Calculated properties

According to ωB97M-V/SMD//B3LYP-D4, the oxidation of the Si-C bond in Si(OH)2F-CH3 (a low-k organosilicate cluster model) by peroxyacetic acid in aqueous solution (stepwise oxidation mechanism, 3 additional explicit waters, etchant concentration 1 mol/L) (remark: this method missed its lab check; probably too high, as this functional overestimates saddles with a long O-O bond) has a ΔE(TS2) relative to separated reactants, C-O formation with Si-C and O-O cleavage of 84.3 kJ mol⁻¹. According to ωB97M-V/SMD//B3LYP-D4, the aqueous cleavage of the Si-N bond of Si(NH2)2(OH)-NHSiH3 (a cluster model of silicon nitride) by H3PO4 (no further explicit waters, etchant at 1 mol/L, associative path) (remark: this method missed its lab check; the vibrations don't confirm a saddle) has a TS2 electronic energy (H transfer, vs. free reactants) of -109.4 kJ mol⁻¹.